Simulation summary

crystal	symmetry	case	theory	remark	result
CaYIn6	#123	Hf_{Y} center, 1/4 substitution	r2SCAN+SOC	-	mean density of states in a window of roughly ±0.4 eV centred on EF 0.432 states/eV per atom
Zr2Al3	#43	W_{Zr} center, 1/12 substitution	DFT-PBEsol	-	mean density of states in a window of roughly ±0.4 eV centred on EF 0.473 states/eV per atom
Ni3InSn2	#191	Ga_{In} center, 1/6 substitution	BEEF-vdW	-	mean density of states in a window of roughly ±0.4 eV centred on EF 0.465 states/eV per atom
FeCo9	#187	-	revTPSS	-	mean density of states in a window of roughly ±0.4 eV centred on EF 0.943 states/eV per atom; spin polarisation near the Fermi level -62.68 %; highest spin moment of any atom 2.456 μB
Heusler LiNi2Ge	-	-	DFT-PBEsol	-	mean density of states in a window of roughly ±0.4 eV centred on EF 0.584 states/eV per atom
Ca2CuGa3Al4	#21	Ge_{Ga} center (5-fold site), 1/9 substitution	GAM	-	mean density of states in a window of roughly ±0.4 eV centred on EF 0.337 states/eV per atom
A15 Nb3Ge	-	Rh_{Ge} center, 1/8 substitution	DFT-HSE06	-	mean density of states in a window of roughly ±0.4 eV centred on EF 0.751 states/eV per atom
RhCo3Ni2Al6	#12	-	DFT-r2SCAN	-	mean density of states in a window of roughly ±0.4 eV centred on EF 0.320 states/eV per atom; spin polarisation near the Fermi level 29.77 %; highest spin moment of any atom 0.925 μB
SrPdAs	P63/mmc	-	MGGAC	doubtful	mean density of states in a window of roughly ±0.4 eV centred on EF 0.422 states/eV per atom
WCr2	#227	Ti_{Cr} center, 1/16 substitution	MS-B86bl	-	mean density of states in a window of roughly ±0.4 eV centred on EF 1.149 states/eV per atom
Co2Ni3Al5	#123	neutral Vac_{Ni} center (site 2 of 2), 40-atom host supercell	DFT-r2SCAN	-	mean density of states in a window of roughly ±0.4 eV centred on EF 0.469 states/eV per atom
Fe2GaAl	#225	neutral Al_{Ga} center, 32-atom host supercell	DFT (LDA)	-	mean density of states in a window of roughly ±0.4 eV centred on EF 1.169 states/eV per atom; spin polarisation near the Fermi level -49.34 %; net μ_spin per cell 10.22 μB; highest spin moment of any atom 0.802 μB
Sc2InC	R-3m	Zn substituting for In, 1 in 7	DFT (LDA)	-	mean density of states in a window of roughly ±0.4 eV centred on EF 0.588 states/eV per atom
RhPt2Ga2	#164	-	DFT-PBEsol	-	mean density of states in a window of roughly ±0.4 eV centred on EF 0.246 states/eV per atom
LaTi2Rh2	#139	neutral Ti_{La} center, 25-atom host supercell	DFT-r2SCAN	doubtful: a missing or small moment may come from starting with too little spin, or none	mean density of states in a window of roughly ±0.4 eV centred on EF 0.950 states/eV per atom
PtNiSi	#129	In_{Si} center, 1/8 substitution	DFT (LDA)	-	mean density of states in a window of roughly ±0.4 eV centred on EF 0.200 states/eV per atom
ZrNbTe4	#164	neutral Vac_{Zr} center, 24-atom host supercell	DFT-r2SCAN	-	mean density of states in a window of roughly ±0.4 eV centred on EF 0.633 states/eV per atom
Nb2AlC MAX phase	P63/mmc	Cd substituting for Al, 1 in 8	DFT-PBEsol	-	mean density of states in a window of roughly ±0.4 eV centred on EF 0.383 states/eV per atom
Cs2TaBr6	#225	neutral Ta_{i} center, 36-atom host supercell	DFT-HSE06	-	mean density of states in a window of roughly ±0.4 eV centred on EF 0.484 states/eV per atom
PdNiIn2Bi	P3m1	-	DFT-PBEsol	-	mean density of states in a window of roughly ±0.4 eV centred on EF 0.496 states/eV per atom
CuAsSe	#62	neutral Vac_{Se} center, 24-atom host supercell	r2SCAN+SOC	-	mean density of states in a window of roughly ±0.4 eV centred on EF 0.145 states/eV per atom
Ba2UCoO6	Fm-3m	-	optB86b-vdW+U+SOC	doubtful	mean density of states in a window of roughly ±0.4 eV centred on EF 0.409 states/eV per atom
Hf3B2Bi	#194	neutral Vac_{Bi} center, 36-atom host supercell	DFT-HSE06	-	mean density of states in a window of roughly ±0.4 eV centred on EF 0.285 states/eV per atom
AlB2-type PuB2	-	C_{B} center, 1/24 substitution	DFT-PBEsol	not the ground state	mean density of states in a window of roughly ±0.4 eV centred on EF 1.556 states/eV per atom; spin polarisation near the Fermi level 66.83 %; net μ_spin per cell 46.15 μB; highest spin moment of any atom 3.620 μB